* GaPBr (P-3m1, no. 164): r2SCAN+rVV10, averaged at 300 K mean hole effective mass m_h* 0.74 mₑ
* beta-bismuth monoiodide: r2SCAN+rVV10, averaged at 300 K mean hole effective mass m_h* 0.50 mₑ
* α-germanium selenide: r2SCAN+rVV10, averaged at 300 K mean hole effective mass m_h* 1.03 mₑ
* ZnCdSi2As4 (P2221, no. 17): a calculation of effective masses (r2SCAN on HSE06's structure, without spin-orbit coupling) mean hole effective mass m_h* 0.34 mₑ, electron DOS mass 0.09 mₑ, smallest principal value of the conduction-band effective mass tensor 0.09 mₑ, electron effective mass in the heaviest direction 0.10 mₑ, vertical energy gap from the conduction band edge to the next band up 0.17 eV, valence-band DOS effective mass 0.35 mₑ
* Ca3SbI3 (Pm-3m, no. 221): r2SCAN+rVV10, averaged at 300 K mean hole effective mass m_h* 0.48 mₑ
* cesium potassium phosphide (CsKP3) (Fmmm, no. 69): r2SCAN, averaged at 300 K mean hole effective mass m_h* 0.80 mₑ
* rubidium tin telluride (Rb2SnTe5) (I4/mcm, no. 140): PBE, averaged at 300 K mean hole effective mass m_h* 2.866 mₑ
* BaAgP (P63/mmc): r2SCAN+rVV10, averaged at 300 K mean hole effective mass m_h* 0.22 mₑ
* ScCd2AsO6 (R-3, no. 148): a calculation of effective masses (r2SCAN on HSE06's structure, without spin-orbit coupling) mean hole effective mass m_h* 2.50 mₑ, electron DOS mass 0.31 mₑ, smallest principal value of the conduction-band effective mass tensor 0.31 mₑ, electron effective mass in the heaviest direction 0.35 mₑ, vertical energy gap from the conduction band edge to the next band up 2.36 eV, valence-band DOS effective mass 3.96 mₑ
* AgK2SbS3 (P213, no. 198): r2SCAN, averaged at 300 K mean hole effective mass m_h* 10.22 mₑ
* lithium manganese antimonide (LiMnSb) (F-43m, no. 216): r2SCAN, averaged at 300 K mean hole effective mass m_h* 1.27 mₑ
* lead mercury bromide (Pb2HgBr6) (C2/m, no. 12): r2SCAN, averaged at 300 K mean hole effective mass m_h* 1.70 mₑ
* zinc scandium gallium oxide (ZnScGaO4) (R3m, no. 160): a calculation of effective masses (r2SCAN on HSE06's structure, without spin-orbit coupling) mean hole effective mass m_h* 2.49 mₑ, electron DOS mass 0.37 mₑ, smallest principal value of the conduction-band effective mass tensor 0.36 mₑ, electron effective mass in the heaviest direction 0.40 mₑ, vertical energy gap from the conduction band edge to the next band up 2.07 eV, valence-band DOS effective mass 6.32 mₑ
* cesium tin sulfide (Cs2Sn2S3) (I213, no. 199): r2SCAN+rVV10, averaged at 300 K mean hole effective mass m_h* 0.48 mₑ
* InAlO3 (R3c): r2SCAN, averaged at 300 K mean hole effective mass m_h* 2.65 mₑ
* TiOI2 (Imm2, no. 44): r2SCAN, averaged at 300 K mean hole effective mass m_h* 0.74 mₑ
* Tl3SbS4 (P-1, no. 2): r2SCAN+rVV10, averaged at 300 K mean hole effective mass m_h* 0.99 mₑ
* silver rhodium niobium sulfide (Ag3RhNb2S6) (R-3m, no. 166): r2SCAN, averaged at 300 K mean hole effective mass m_h* 0.64 mₑ
* CdSrSbBr (P-3m1, no. 164): a calculation of effective masses (r2SCAN on HSE06+D3's structure, without spin-orbit coupling) mean hole effective mass m_h* 0.65 mₑ, electron DOS mass 0.39 mₑ, smallest principal value of the conduction-band effective mass tensor 0.10 mₑ, vertical energy gap from the conduction band edge to the next band up 1.21 eV, valence-band DOS effective mass 1.66 mₑ, m_h* along the lightest direction 0.44 mₑ
* Tl3BO3 (thallium(I) orthoborate) (P63/m, no. 176): r2SCAN, averaged at 300 K mean hole effective mass m_h* 1.32 mₑ
* SrPb2O3 (P213): r2SCAN, averaged at 300 K mean hole effective mass m_h* 0.32 mₑ
* GaSeCl (Pnnm, no. 58): r2SCAN+D4, averaged at 300 K mean hole effective mass m_h* 2.47 mₑ
* Na2ZrO3 (C2/c): r2SCAN+rVV10, averaged at 300 K mean hole effective mass m_h* 4.38 mₑ
* thallium chromium tin selenide (TlCrSn2Se6) (P-31m, no. 162): r2SCAN+rVV10, averaged at 300 K mean hole effective mass m_h* 0.75 mₑ
* iron vanadate-IV: r2SCAN+U, averaged at 300 K mean hole effective mass m_h* 1.88 mₑ
* indium tin tantalum oxide (InSn2Ta3O10) (P4/mmm, no. 123): r2SCAN, averaged at 300 K mean hole effective mass m_h* 0.60 mₑ
* Zn2GeSiAs4 (C2, no. 5): r2SCAN+rVV10, averaged at 300 K mean hole effective mass m_h* 0.32 mₑ
* sodium copper hafnium selenide (NaCuHfSe3) (Cmcm, no. 63): r2SCAN, averaged at 300 K mean hole effective mass m_h* 0.50 mₑ
* sodium thallium vanadium oxide (NaTl2VO4) (Imm2, no. 44): r2SCAN, averaged at 300 K mean hole effective mass m_h* 1.21 mₑ
* BaSb2O6 (barium antimonate) (P-31m, no. 162): a calculation of effective masses (r2SCAN on HSE06's structure, without spin-orbit coupling) mean hole effective mass m_h* 4.42 mₑ, electron DOS mass 0.45 mₑ, smallest principal value of the conduction-band effective mass tensor 0.40 mₑ, electron effective mass in the heaviest direction 0.60 mₑ, vertical energy gap from the conduction band edge to the next band up 2.91 eV, valence-band DOS effective mass 14.67 mₑ
* lithium cadmium oxide (Li5CdO3) (P2/m, no. 10): a calculation of effective masses (r2SCAN on HSE06's structure, without spin-orbit coupling) mean hole effective mass m_h* 0.64 mₑ, electron DOS mass 1.87 mₑ, smallest principal value of the conduction-band effective mass tensor 0.53 mₑ, vertical energy gap from the conduction band edge to the next band up 1.42 eV, valence-band DOS effective mass 1.63 mₑ, m_h* along the lightest direction 0.23 mₑ
* PbSiO4 (I41/amd, no. 141): a calculation of effective masses (r2SCAN on HSE06's structure, without spin-orbit coupling) mean hole effective mass m_h* 3.23 mₑ, electron DOS mass 0.20 mₑ, smallest principal value of the conduction-band effective mass tensor 0.21 mₑ, electron effective mass in the heaviest direction 0.22 mₑ, vertical energy gap from the conduction band edge to the next band up 2.06 eV, valence-band DOS effective mass 4.56 mₑ